Computed values

Formula & Symmetry & Functional & Result \\
\hline
tetragonal Al$_4$NPAs$_2$ & P$\bar{4}$2m & HSE12s & calculated E$_g$ 0.6 eV \\
Br1 Cs4 I1 O1 & I4mm & SCAN+rVV10 & heat of formation -1.7 eV atom⁻¹ \\